Computed values

Crystal, Symmetry, System, Theory, Remark, Substitution energy [eV]
graphite (C), P63/mmc, "B substituting for C (site 1 of 2), 1 in 36", RPBE, doubtful: it includes the strain energy of another functional's geometry, 1.08
InN2Y, P4/mmm, "Ti dopant on an In site (Ti_In), 1 in 8", DFT-PBE, -, -3.48